DFT results

[r2SCAN] rutile germanium dioxide (space group P4_2/mnm, tetragonal), cobalt on the germanium site (Co_Ge), global-minimum configuration found for each charge state (remark: the supercell may bias an open shell's anisotropy; not checked against measurements): biaxial strain coefficient of the formation energy, (001) plane, tensile strain positive, charge state q = 0 = 55 meV/%, dE_f/dε (uniaxial stress ∥ [100], tensile ε > 0, q = 0) = 14 meV/%
[scalar-relativistic r²SCAN] Mg + Ca system (two neutral atoms in free space), magnesium projectile, calcium target at rest, energies in the laboratory system, classical scattering by the repulsive branch of the lowest state identified (remark: not checked against measurements): cross-section for nuclear stopping at an energy of 161 eV = 244 eV Å², cross-section for nuclear stopping at an energy of 482 eV = 368 eV Å², cross-section for nuclear stopping at an energy of 1606 eV = 545 eV Å², cross-section for nuclear stopping at an energy of 4819 eV = 691 eV Å²
[ωB97M-V/SMD//B3LYP-D4] aqueous reaction Si(NHSiH3)(OH)2-NHSiH3 + F⁻ (Si–N cleavage, SiN_x cluster model), extra explicit waters: 3, etchant: 1 M, mechanism: associative (remark: this method missed its lab check): electronic energy ΔE of the product complex referenced to the free reactants = -66.4 kJ/mol
[transition-state theory on r²SCAN+rVV10] β-Si3N4(0001) with 6.0 OH and 6.0 NH per nm², etch step (*N)SiF3 + HF(g) → *NH + SiF4(g) (HF breaking the last Si-N back bond; once the site has reacted with 2 HF), 1.50 nm² cell (remark: this method missed its lab check on barriers; a higher saddle may lie on the way; the reference surface relaxed to a lower form; the surface is metastable, as it has a lower form): log10 of the elementary-step rate per free surface site in s⁻¹ from the gas at p = 1 Torr and T = 250 °C = -1.0, log10 of the elementary-step rate per free surface site in s⁻¹ from the gas at p = 1 Torr and T = 600 °C = 0.1, base-10 logarithm of the first-order rate constant in s⁻¹ for reaction of the adsorbed reactant at 25 °C = -3.8, base-10 logarithm of the first-order rate constant in s⁻¹ for reaction of the adsorbed reactant at 250 °C = 2.9, base-10 logarithm of the first-order rate constant in s⁻¹ for reaction of the adsorbed reactant at 600 °C = 6.5
[transition-state theory on r²SCAN+rVV10] clean Mo(110), Mo(CO)6 adsorbed on a full inhibitor layer of hexafluoroacetylacetone (enol) (bound by Hhfac → C5HO2F6* + ½ H2; 2.6 per nm²), 1.54 nm² supercell, gas pressure 10 Pa (remark: not checked against measurements; with estimated vibrations): lg θeq for molecular adsorption at 250 °C, with no reactions considered = -8.7
[rev-vdW-DF2] Sc(acac)2 adsorbed on Sc/Si-terminated ScSi(010) (axes c < a < b), acac: acetylacetonate (remark: this method missed its lab check; the program warned about an electronic state): E_f (vs. Sc(s), CH4(g), H2O(g), H2(g)) = 1.64 eV
[PBE0-D3(BJ)] gas-phase reaction SnCl(OiPr)3 → SnCl(OiPr)2 + OiPr: Sn-O internuclear distance to the outgoing ligand in the undissociated reactant = 1.944 Å, sum of Wiberg-Mayer bond orders to the leaving ligand = 0.75, k_rel (relaxed force constant) of the bond undergoing dissociation = 327 N/m, net Bader charge on the leaving group in the reactant = -0.59 e, De (frozen fragment geometries) = 324 kJ/mol
[ωB97M-V/C-PCM//B3LYP-D4 with no outer waters and a literature proton hydration energy] reaction [SnCl(H2O)3]⁺(aq) ⇌ [SnCl(OH)(H2O)2](aq) + H⁺(aq) (remark: the same calculation in ωB97M-V/SMD missed its lab check): acid ionization constant (pK_a) at 25 °C = -2.3
[rev-vdW-DF2//r²SCAN+rVV10] clean Ru(0001), reaction Ru(dmpd)2 → C14H21Ru* + H* (by C-H scission; Ru(dmpd)2 = bis(2,4-dimethylpentadienyl)ruthenium) at a full inhibitor layer of aniline (bound by aniline → C6H6N* + ½ H2; 1.9 per nm²), less one molecule per cell,, supercell area of 1.57 nm² (remark: not checked against measurements): energy of the transition state with respect to the separated reactants = -1.98 eV, activation energy from the adsorbed state = 0.04 eV, increase in TS energy caused by the inhibitor, relative to the uninhibited surface, each at its best site = 0.97 eV, reaction energy from the separated reactants to the adsorbed products = -2.69 eV
[r²SCAN+rVV10] shorted thin-film capacitor of wurtzite-structured Al0.75Sc0.25N(0001) with Si-terminated CoSi2(111) as top and bottom electrodes, 8 cation planes thick, ordered alloy with zigzag chains of the rarer cation, fluorite-type CoSi2 strained to fit the film, abrupt single-domain model (remark: not checked against measurements): algebraically smaller principal strain of the electrode made commensurate with the film (compression negative) = -1.3 %, higher principal misfit strain in the electrode fitted to the film (+ tensile, − compressive) = -0.6 %
[one-shot HSE06 on r²SCAN+rVV10 orbitals and geometries] free-standing (-101) slab of monoclinic (P21/c) ZrO2 with 8 cation layers, adsorbate-free (remark: not checked against measurements; the k-mesh can miss a band edge): mean ionization potential (IP) of the top and bottom surfaces = 7.47 eV, EA (average of both surfaces) = 1.92 eV, theoretical electronic band gap (counting any surface states) = 5.5 eV
[r2SCAN] Ag at the Mo(110)/TiN(111) coincidence interface with Ti-terminated TiN, most compressed Mo site, solute density 1/0.98 nm⁻², coincidence cell 14:13, twist 0.8°, ε(TiN) = 0.2%, -2.7% (remark: not checked against measurements; an idealized interface, with no sites tried inside the TiN): segregation energy relative to a substitutional site in bulk Mo (negative = favorable segregation) = 0.15 eV
[rev-vdW-DF2] O in place of one Si atom in the top plane of the Ru/Si-terminated CsCl-type RuSi(110) surface, O moves off-site on relaxation (remark: this method missed its lab check on pure metals; metastable, as the impurity lies lower away from the site): energy to replace one silicon atom with oxygen, using gaseous H2O minus H2 as the source and solid silicon as the sink = 2.15 eV, seg. energy (ref. like site at depth 4.2 Å, negative favors this site) = -1.30 eV
[r2SCAN] amorphous In-Ga-Zn oxide (In:Ga:Zn = 4:2:3), O atom (bonded to 1 In, 1 Ga and 2 Zn; 3.44 Å from the defect) at interstitial H (charge -1; as a hydroxyl; nearest metals Zn at 2.4 Å, Ga at 2.5 Å, Zn at 3.0 Å, In at 3.2 Å and Ga at 3.3 Å) (remark: such values missed their lab check; a learned potential made the glass; it may ionize in a larger cell; metals trap two of the electrons, and in HSE06 such forms are almost never as stable as charge +1; includes a lasting rearrangement of the glass): electric quadrupole coupling constant C_Q of the O-17 nucleus = 2.80 MHz, η (EFG) = 0.15
[rev-vdW-DF2] otherwise H-covered Si(001)-2×1, band of the antisymmetric C-H stretch of CH3 bonded to Ge (2 modes per cell) at the reacting site after the step SiH3CH3(g) → SiH3* + CH3* (at neighbouring atoms of two dimers in one row (bare Ge and bare Ge)), 2.4 nm² cell (remark: the product may have lower forms): harmonic vibrational frequency (intensity-weighted average) = 3038 1/cm
[PW6B95-D3(BJ)//ωB97X-D3(BJ)] gaseous W(SiH3O)2Cl2 (remark: strong spin-orbit coupling is left out): S–T gap (E_singlet − E_triplet) = 3.8 kJ/mol
[PBE0-D3(BJ)//ωB97X-D3(BJ)] gas-phase DEA reaction WO(NH2)2 + e⁻ → W(NH2)2⁻ + O (remark: not checked against measurements): 0 K thermochemical threshold energy = 7.19 eV
[r2SCAN] GaN (gallium nitride), boron on the gallium site adjacent to a vacancy on the gallium sublattice (B_Ga–V_Ga), charge -3, C1 symmetry, local vibrational mode: the 2nd highest of 6 found about its light atoms, in a phonon gap (remark: the defect has a further local mode, which wasn't calculated; further local modes may be missing): modal KE fraction (N neighbour, 1.51 Å from defect B) = 0.22, modal KE fraction (N neighbour, 1.73 Å from defect B) = 0.17, fractional contribution to the mode's kinetic energy from the larger contributor of 2 nitrogen atoms 1.70 Å from the defect's boron = 0.15, fractional contribution of the defect's boron atom to the kinetic energy of the mode = 0.15, mode kinetic energy fraction on N at 1.70 Å from the defect B atom (lower value of 2 such neighbors) = 0.09
[binary-encounter-Bethe (BEB) theory on Hartree-Fock orbitals with an ωB97M-V threshold] gaseous HfCl(NH2)3, name: triamidochlorohafnium (remark: not checked against measurements; Hartree-Fock's electronic state may differ from DFT's): maximum total electron ionization cross section σ_max = 14.8 Å², electron energy E_max at peak ionization cross section = 76 eV
[r²SCAN-D4//PBE0-D3(BJ)] gas-phase reaction MgBr → Mg + Br (remark: not checked against measurements): bond dissociation enthalpy (BDE) at 298 K = 288.7 kJ/mol
[r2SCAN] RuAl (ruthenium aluminide) (space group Pm-3m, cubic), migration of the oxygen interstitial, O surrounded by 3 Al and 2 Ru at the rate-determining saddle point for three-dimensional diffusion (remark: rough, from a coarse k-mesh): relaxation volume = 11.7 Å^3
[ωB97M-V//r²SCAN+rVV10] methyl-functionalized amorphous SiO2 (model of SiOCH) with 2.8 Si-CH3/nm² and 1.4 OH/nm², reaction iPrOH → OiPr* + H* (by O-H scission, opening one of the surface's Si-O bonds; iPrOH = isopropanol), supercell area of 1.45 nm² (remark: not checked against measurements; one patch of a glass that a learned potential made; the slab may have a lower form): reaction energy from the separated reactants to the adsorbed products = -0.16 eV
[ωB97X-D3(BJ)] gas-phase protolysis Pt(CH3)3Cp + HCOOH → Pt(HCOO)(CH3)2Cp + CH4: d(Pt–O) of the new bond in the first product = 2.05 Å, first-product Mayer bond order for the newly created Pt–O bond = 0.62, first product's Hirshfeld charge on platinum = 0.55 e, newly formed H–C bond distance in product 2 = 1.10 Å, Mayer bond order (MBO) of the newly formed H–C bond in the second product = 1.00
[r²SCAN+rVV10] molybdenum cluster (n = 3) on a monolayer MoS2 support, most stable 3D or vertical isomer: shortest Mo-Mo distance in the cluster = 2.07 Å, min. distance to a surface sulfur atom = 2.34 Å, sum of the Bader charges of the cluster atoms = 0.96 e, cluster net spin magnetic moment from Hirshfeld analysis = 0.9 μB, energy to detach the cluster from the support with its shape held frozen (positive if bound) = 3.32 eV